DFT results

PF$_{3}$* dissociation to PF$_{2}$* + F* on the RuAl(110) surface exposing both Al and Ru by r2SCAN+rVV10//rev-vdW-DF2 (remark: the same calculation in rev-vdW-DF2 missed its lab check; the slab's lower magnetic state isn't used) → activation energy from the adsorbed reactant 0.70 eV, transition-state energy referenced to the vapour-phase reactant -1.72 eV
amorphous ternary oxide containing indium and zinc in a mole ratio of 1 to 1, Zn atom (bonded to 4 O at 1.99 to 2.05 Å), undefected host, quenched structure no. 7 by HSE06 on r2SCAN geometries (remark: such values missed their lab check; a learned potential made the glass) → zinc-67 quadrupolar coupling C_Q -16.1 MHz
columbium (Im$\bar{3}$m), one chlorine atom captured by a single vacancy, chlorine uptake from gaseous Cl$_{2}$ at a site bordered by 5 Nb, counting the cost of creating the vacancy by RPBE on rescaled r2SCAN geometries (remark: not checked against measurements) → solution energy without ZPE correction 1.42 eV, ΔE$_{sol}$ (with r2SCAN ZPE correction) 1.43 eV
clean (110) face of AlSb, reaction GaCl3(g) → GaCl2* + Cl* (dissociative adsorption; GaCl2 goes to the Sb atom and Cl to the Al atom) at two bonded surface atoms (bare Al and bare Sb), surface cell area 1.61 nm² by ωB97M-V//r2SCAN+rVV10 (remark: r2SCAN+rVV10 missed its lab check on barriers; the saddle may be that of another motion) → E$_{a}$ (relative to the adsorbed state) 0.53 eV, E$_{TS}$ relative to separated reactants -2.03 eV